Simulation summary

We ran PBEsol+SOC on the point defect Ni_Ru (next to 1 Pt and 11 Ru) in Ru₅Pt in Pmmn, No. 59 (x_Ni = 10%) and found that its DOS within ~0.4 eV of EF is 1.070 states/eV per atom. When ordered Ta₀.₅Nb₀.₅WO₄ in Cmm2, No. 35 is calculated with DFT-r2SCAN, the DOS within ~0.4 eV of EF is 0.338 states/eV per atom and the energy of mixing ΔE_mix (reference states: NbWO₄ and TaWO₄, both in space group P4̄21m) is -1.949 meV/atom. We ran vdW-DF-C09 on the point defect Te_I (site 1 of 2) in Sc₈P₃I₃ in P1̄, No. 2 (sublattice concentration 1/6) and found that its DOS within ~0.4 eV of EF is 0.768 states/eV per atom. When N substituting for B (site 1 of 2) in YSc3B8 in P6/mmm (1 in 16) is calculated with DFT-PBEsol, the DOS within ~0.4 eV of EF is 0.283 states/eV per atom.